Simulation summary

With DFT (LDA), we obtain for the (1 0 0) surface plane of Bi₂Se₃ (Pnma) (11.6 Å thin film) a surface energy σ of 0.23 J/m^2.
With DFT-PBE, we obtain for the (112̄0) surface plane of GeSiC (P3m1) (5.0 Å thin film) (remark: doubtful: it includes the strain energy of another functional's geometry) a surface energy σ of 1.10 J/m^2.
Calculations on the (1 1 0) surface plane of HgPt₂Fe (P4/mmm) (6.1 Å thin film) with SevenNet-0 (machine-learned potential) yield a surface energy σ of 0.80 J/m^2.
With DFT-r2SCAN, we obtain for the (101̄0) surface plane of Mn₂Sc Laves phase (8.4 Å thin film) (remark: doubtful: it includes the strain energy of another functional's geometry) a surface energy σ of 2.05 J/m^2.
With PET-OMAD-S (machine-learned potential), we obtain for the (0 0 1) surface plane of ordered W₀.₅Mo₀.₅ (P2₁/m) (15.4 Å thin film) a surface energy σ of 3.62 J/m^2.
Calculations on the (0 0 1) surface plane of B20 BeAu (4.7 Å thin film) with PET-MAD-S 1.6 (machine-learned potential) yield a surface energy σ of 1.11 J/m^2.
Calculations on the (0001) surface of In (P63/mmc) (5.4 Å film) with WC (remark: doubtful: it includes the strain energy of another functional's geometry) yield a surface energy σ of 0.44 J/m^2. In experiments on In (I4/mmm), the mean surface energy is 0.63 J/m² (generally measured just below melting point).
With DFT-PBE, we obtain for the (1 1 0) surface plane of Cr₂Nb₂CN (P4mm) (8.6 Å thin film) (remark: doubtful: it includes the strain energy of another functional's geometry) a surface energy σ of 1.85 J/m^2.